DFT results

Q: What does r2SCAN + one-dimensional multiphonon theory with HSE06 coupling give for a nearest-neighbor H$_\text{i}$–Hf$_\text{Si}$ pair in alpha-quartz SiO$_{2}$ (spin magnetic moments of 0 and 1 μB in charge states +1 and 0, respectively) (remark: one charge is never the lowest (negative U); from an extrapolated curve; near or past the s-wave limit, so it only shows fast capture; depends on where the coupling is taken; such values missed their lab check badly, and real capture can be far faster)?
A: The electron capture cross-section σ$_{n}$ at 300 K via direct multiphonon emission, defect charge q = +1 before capture is 2e-12 cm².